Compound & Space group & Theory & Shear modulus [GPa] & Young's modulus [GPa] \\
\hline
lanthanum oxide bromide (LaOBr) & P4/nmm, #129 & r2SCAN+rVV10 & 35 & 87 \\
KZr2N3 & P-3m1 & r²SCAN & 83 & 207 \\
LiSi$_2$N$_3$ & P3$_1$, #144 & r²SCAN & 132 & 315 \\
PbY$_2$HfTa$_2$O$_{12}$ & P2/c, #13 & r²SCAN & 57 & 147 \\
Hf$_7$CuAl & Cmmm, #65 & r²SCAN & 56 & 144 \\
Y2IrTaO7 & Imma & r²SCAN & 100 & 258 \\
Pt10In3Sn3 & R3m & r²SCAN & 46 & 125 \\
ZnMnO$_2$ & Pmc2$_1$, #26 & r²SCAN & 30 & 85 \\
La$_2$Co$_3$Si$_5$ & Ibam, #72 & r²SCAN & 73 & 183 \\
InGaTeO$_6$ & P4$_2$nm, #102 & r2SCAN+rVV10 & 91 & 238 \\
TiTa$_2$GeC$_2$ & P6$_3$/mmc, #194 & r²SCAN & 108 & 280 \\
YTi$_2$Rh$_2$ & I4/mmm, #139 & GGA-PBEsol & 45 & 123 \\